{"formula": "In2O3(111) (bixbyite), fluorinated with 10.1 F atoms per nm²", "case": "etch step *InF3 + *O + HF(g) + H2O(g) → *InF3-F + *O-H + H2O(g) (HF splitting its H-F bond over InF3 and O, with H2O as the proton's relay), at a site with one In that starts bonded to O at 2.09, O at 2.17, O at 2.29, F at 2.11, F at 2.16 and F at 2.24 Å, 1.78 nm² cell", "xc": "rev-vdW-DF2//r2SCAN+rVV10", "remark": "not checked against measurements; a higher saddle may lie on the way; a lower path may exist; a surface atom is also pulled from its site; the surface has many forms, and lower ones may exist", "forward barrier from the adsorbed state [eV]": 1.22, "TS energy relative to isolated reactants [eV]": -0.52, "reverse barrier height measured from the adsorbed product state [eV]": 0.52, "ΔE_overall (maximum of later-state minus earlier-state energy, incl. desorption) [eV]": 1.60}
{"formula": "amorphous multicomponent oxide with In, Ga and Zn cations in a mole ratio of 1:4:1", "case": "O atom (neighbours Ga at 1.91 Å (which has 5 O), Zn at 2.12 Å (4 O), In at 2.12 Å (5 O), In at 2.37 Å (6 O); 2.41 Å from the defect) at an O vacancy (charge +2; the missing O was bonded to 2 Ga and 1 Zn; nearest metals Ga at 1.9 Å, Zn at 2.1 Å, Ga at 2.6 Å, Ga at 3.4 Å and Ga at 3.4 Å)", "xc": "r2SCAN with a full core hole", "remark": "such values missed their lab check; a learned potential made the glass; includes a lasting rearrangement of the glass", "O K-edge absorption onset shift relative to the same atom without the defect [eV]": 0.33, "O K-edge absorption centroid shift relative to the same atom without the defect [eV]": -0.04}
{"formula": "aqueous conversion of [Ce(C2H4NO2)(H2O)6]²⁺ (dodecahedral, doublet, ligand bound by 1 O on N and 1 carbonyl O, protonated at amide N) to [Ce(C2H4NO2)(H2O)7]²⁺ (capped square antiprismatic, doublet, ligand bound by 1 O on N and 1 carbonyl O, protonated at amide N)", "case": "balanced by liquid water; ligand, in any protonation state: acetohydroxamate", "xc": "r2SCAN-D4/SMD//B3LYP-D4 with no outer waters", "remark": "not checked against measurements; Ce's f orbital was held fixed, which can move it by several kJ/mol", "standard ΔG at 25 °C [kJ mol⁻¹]": -2.0}
{"formula": "beta-Ga2O3", "sg": "C2/m", "case": "Li on Ga's site next to a vacancy of O, charge +1, spin 1/2, on the Ga site with 4 O at a mean 1.84 Å and the O site with 3 Ga at a mean 1.91 Å, about C1 symmetry, nucleus: O with 1 Li at 1.87 Å and 2 Ga at 1.89 to 2.03 Å, with the most spin", "xc": "PBEsol on HSE06 geometries", "isotropic hyperfine interaction with the oxygen-17 nucleus [MHz]": -27.8, "anisotropic ¹⁷O hyperfine coupling constant b (A∥ = a + 2b) [MHz]": -90.5, "nuclear quadrupole coupling constant of ¹⁷O [MHz]": -7.26, "N↑ − N↓ in the atom's Voronoi cell [electrons]": 0.597}
{"formula": "4H-SiC", "sg": "P6_3mc", "case": "S at the C position paired with a vacant Si site (S_{C}–Va_{Si}), most stable geometry for each charge state", "xc": "r2SCAN", "remark": "the spin is unsure; not checked against measurements", "relaxation volume for q = +1, E_F at the VBM [Å^3]": 8.4, "V_rel (q = +1, E_F = CBM) [Å^3]": 8.7, "sensitivity of the defect formation energy to biaxial tensile strain in the (001) plane, charge state +1, electron chemical potential at the VBM [meV/%]": -229, "strain derivative of the defect formation energy for uniaxial stress along [100] (tensile strain positive), charge state +1, E_F at the VBM, minimum over defect orientations [meV/%]": -116, "strain coefficient of the formation energy (tension positive) for uniaxial loading along [100] with free lateral relaxation, most positive over orientations, charge +1, Fermi level at E_V [meV/%]": -79}
{"formula": "atomic F coadsorbed with 3.9 preadsorbed CN per nm² on Ru(0001)", "case": "cell cross-section 1.02 nm^2", "xc": "r2SCAN+rVV10//rev-vdW-DF2", "remark": "the same calculation in rev-vdW-DF2 missed its lab check on clean surfaces", "adsorption energy (negative values indicate binding) [eV]": -3.88, "shift in adsorption energy vs. the clean surface (positive if weaker) [eV]": 0.34}
{"formula": "cluster of 2 Mg atoms on Al(111)", "case": "most favorable lying-down configuration", "xc": "r2SCAN+rVV10", "shortest intracluster Mg–Mg distance [Å]": 2.99, "closest contact with a surface Al atom [Å]": 2.86, "Σm_Hirshfeld over the cluster atoms (spin only) [μ_B]": 0.0, "cluster/support interaction energy with the isolated cluster kept at its adsorbed geometry (positive for attraction) [eV]": 2.72}
{"formula": "α-cristobalite SiO2(101) with a single-silanol density of 4.9 nm⁻²", "case": "band of the Si-O stretch of OH bonded to Si (mixed with the motion of the slab's own bonds; the lower in wavenumber of 2 such; one mode per cell) at the reacting site after the step O-H* + SiH3(NiPr2) → O-SiH3* + HNiPr2, supercell cross-section 1.6 nm²", "xc": "PBEsol", "remark": "such values missed their lab check in r2SCAN+rVV10; another conformer than in r2SCAN+rVV10; the product may have lower forms", "harmonic vibrational frequency [cm-1]": 930}
{"formula": "AlAs (F-43m) with Si on 6.25% of the Al sites (1.4×10²¹ cm⁻³)", "case": "periodic array of neutral dopants, at the undoped r2SCAN lattice, no spin-orbit coupling", "xc": "r2SCAN", "remark": "not checked against measurements", "change in VBM energy due to doping, with the host atom cores as reference [eV]": -0.058, "fraction of spectral weight preserved at the valence band edge [%]": 99, "Si character at the top of the valence band [%]": 0.7, "shift of the conduction band minimum on doping, referenced to the host atomic cores [eV]": -0.092, "band-unfolding weight of the CBM state [%]": 98, "fraction of the conduction band edge state on silicon [%]": 7.3}
{"formula": "monoclinic HfO2", "sg": "P2_1/c", "case": "Al at the Hf position paired with Nb at the Hf position (Al_{Hf}–Nb_{Hf}), charge +1, spin 1/2, about C1 symmetry, nucleus: O with 3 Hf at 2.03 to 2.16 Å, 2.76 Å from the atom with the most spin", "xc": "HSE06", "remark": "a lower, rearranged state exists", "site-projected net spin of p character (PAW sphere) [electrons]": 0.037}
{"formula": "SiO2 on Si3N4", "case": "Si dangling bond (backed by three N) with Sb in place of the Si (charge 0; 6.6 Å into the amorphous Si3N4 from the interface; nearest its centre are Sb at 0.0 Å, N at 2.1 Å and N at 2.1 Å) in a stack", "xc": "PBEsol on HSE06 geometries", "remark": "atoms' shifts narrowly missed their lab check; one small model of the interface", "change in Si 2p binding energy on introducing the defect (initial-state model, single atom, higher in value of 2 kinds of site 2.9 Å from the defect centre) [eV]": -0.05, "defect-induced Si 2p BE shift in the initial-state approximation (one atom, 3.0 Å from the defect center) [eV]": -0.14, "mean defect-induced chemical shift of the silicon 2p binding energy (initial state, 2 atoms at 3.3 Å from the defect centre) [eV]": -0.12, "defect-induced Si 2p BE shift in the initial-state approximation (one atom, 3.4 Å from the defect center) [eV]": 0.06, "defect-induced N 1s BE shift in the initial-state approximation (one atom, 3.4 Å from the defect center) [eV]": 0.07, "defect-induced Si 2p core-level binding energy shift (initial-state approximation, single atom at 3.5 Å from the defect centre, lower-valued of 2 groups there) [eV]": -0.07}
{"formula": "the reaction Hf(HBr)N* → HfN* + HBr* on Hf/N-terminated HfN(100)", "xc": "r2SCAN+rVV10//rev-vdW-DF2", "remark": "the same calculation in rev-vdW-DF2 missed its lab check; freeing the products takes more than this barrier; a reactant or product has no intact minimum; further bonds break past the saddle", "barrier height from the adsorbed reactant to the transition state [eV]": 0.25}